First-principles data

thermal ALD of Rh on Rh(111) from Rh(acac)3, then Zn(C2H5)2, doses: 10 Pa for 2 s then 100 Pa for 10 s, with 5 s purges, acac: acetylacetonate / a mean-field microkinetic model on r2SCAN+rVV10//rev-vdW-DF2 (worse than guessing on published processes) (remark: this model missed its lab check; the model has no sink for the precursor's carbon, so any that stays limits growth; saturation is unsure, as dense layers rebuild the surface; the slab's lower magnetic state isn't used; the cycles deposit an excess of the co-reactant's metal, with solid C favoured; the co-reactant alone keeps depositing its own metal; the outcome rests on a by-product's vapour pressure, which is very unsure) / net growth per cycle (GPC) of Rh at 200 °C 0.00 atoms/nm² / net growth per cycle (GPC) of Rh at 300 °C 0.00 atoms/nm² / net growth per cycle (GPC) of Rh at 400 °C 0.00 atoms/nm²
thermal ALD of RhSi on Si-terminated MnP-type RhSi(011) (axes b < a < c) from [RhCl(PF3)2]2, then SiCl4, then H2, doses: 10 Pa for 2 s then 100 Pa for 10 s then 100 Pa for 10 s, with 5 s purges / a mean-field microkinetic model on rev-vdW-DF2 (worse than guessing on published processes) (remark: this model missed its lab check; growth from the precursor alone may be false; saturation is unsure, as dense layers rebuild the surface; no growth of RhSi, with solid Rh2P favoured; that may be false, as this functional puts deposition too far uphill; not yet steady) / net growth per cycle (GPC) of Rh at 200 °C 0.041 atoms/nm² / net growth per cycle (GPC) of Si at 200 °C 0.00 atoms/nm²